Compound & Symmetry & System & Method & First inflection point of the O K-edge with a full core hole [eV] & O K-edge first-peak energy with a full core hole [eV] & Cross-section σ at the first oxygen K-edge NEXAFS peak with a full 1s hole [Mb] & O K-edge XANES main peak position with a full core hole [eV] \\
\hline
Ni$_{2}$Mn$_{3}$O$_{8}$ & Pmn2$_{1}$, no. 31 & element: O, hole: whole & r²SCAN, with a whole hole & 529.6 & 530.5 & 0.946 & 543.2 \\